{"formula": "amorphous InGaZnO4 of low density (5.24 g/cm³)", "case": "In atom (bonded to 5 O; 3.51 Å from the defect) at interstitial H (charge -1; as H on metal; nearest metals Zn at 1.7 Å, Zn at 1.8 Å, Ga at 3.3 Å, In at 3.5 Å and In at 3.6 Å)", "xc": "r2SCAN", "remark": "not checked against measurements; a learned potential made the glass; usually not the lowest form at this charge; includes a lasting rearrangement of the glass; without the cell's charged background, about 0.2 eV higher per unit of positive charge; with the core hole its sign may differ", "initial-state In 1s binding-energy shift (relative to its element's mean in the defect-free film) [eV]": -0.19, "initial-state In 1s binding-energy shift (relative to the same atom without the defect) [eV]": 0.09}